Simulation summary

Within r2SCAN meta-GGA, La(SeO4)Br in C2/m is found to have a calculated density of 4.58 g/cm³, an energy relative to the most stable decomposition products of 15 meV atom⁻¹ and a cohesive energy of 4.59 eV atom⁻¹.